{"compound": "C", "system": "sheet, -1.2% biaxial strain in its plane", "method": "CHGNet 0.3.0 (machine-learned potential)", "remark": "without LO-TO splitting", "highest Γ-point phonon frequency [1/cm]": 1329}
{"compound": "AlY2Sc3N6", "space_group": "C2/m", "system": "at the lattice parameters of Sc3In2AlN6", "method": "PBEsol", "⟨d_NN⟩ [Å]": 2.178, "mean bond length between the Y site and its 6 nearest neighbours [Å]": 2.312}